Simulation summary

We ran SevenNet-l3i5+D3(BJ) (machine-learned potential) on a neutral N vacancy in InAlN2 in I-42d (32-atom cell, from the pure elements) and found that its formation energy is 3.5 eV.